Computed values

Compound; Symmetry; Method; Remark; Bulk modulus [GPa]
Mg2Y2Cu2As3P; Cm; PBEsol; -; 79
Co4Ti3Ni; Im-3m; PBEsol; -; 207
TaNi5; Cmmm; PBEsol; -; 237
CdPt3O6; Cmmm; PBEsol; -; 219
CsBaSrO6I; R3; SevenNet-0 (machine-learned potential); -; 50
NaAg3ZrSe4; P-43m; MACE-MPA-0+D3(BJ) (machine-learned potential); -; 38
Ru2RhPt; P2/m; PBEsol; -; 321
PdRh2; Immm; MACE-MPA-0 (machine-learned potential); -; 216
BSi2As; I-42d; PBEsol; -; 111
VRuIrPt; Pmmm; PBEsol; -; 322
Cd4Zn2SSe5; P3m1; PET-OMat-S (machine-learned potential); -; 49
MgV2Br6; C2/m; rVV10; not the ground state; 25
NaBaTa2O6; P4/mmm; PBEsol; -; 200
Li2MgZrSe4; P2/m; PBEsol; -; 48
KLiCdO2; P3m1; MACE-MPA-0 (machine-learned potential); -; 51
Zr5VAu2; P-4m2; PET-OMat-S (machine-learned potential); not the ground state; 114
In6GaSb2As5; R3m; PET-OMAD-S (machine-learned potential); -; 50
Zr3ScV4Ge4; I4mm; PET-MAD-S 1.6 (machine-learned potential); -; 129
YRhSi; P4/nmm; r²SCAN; -; 112
ordered Sr0.75Ca0.25Ag2; Cm; SevenNet-l3i5 (machine-learned potential); -; 44
BaLaIr2Ge6; Amm2; PBEsol; -; 104
NaCd2InSeS3; Cm; PBEsol; -; 46
Nb5VAl2; I4/mmm; PET-OMat-S (machine-learned potential); -; 150
Ag2HfBr6; P-31m; PET-OMAD-S+D3(BJ) (machine-learned potential); -; 24
Bi2STeI2; P3m1; PET-MAD-S 1.6+D3(BJ) (machine-learned potential); -; 20
V2Os; P-3m1; HSE06; -; 298
CaFePtSi2; I-4m2; PBEsol; -; 134
NaBe4P3; R-3m; PBEsol; -; 70
Ir2ZnGe; Fm-3m; MACE-MPA-0 (machine-learned potential); -; 232
Co2Si2Ge; P-3m1; PBEsol; -; 186
ZnHg3S2Te2; R3m; PBEsol; -; 51
LaCuBN; P4/nmm; PBEsol; -; 146